* Ag2PtS (space group Cmcm), (110) facet, slab: large: DFT (r2SCAN) E_ads(O) from r2SCAN 1.71 eV, r²SCAN adsorption energy of OOH 3.56 eV, difference in adsorption energy (O minus OOH) at the r2SCAN level -1.84 eV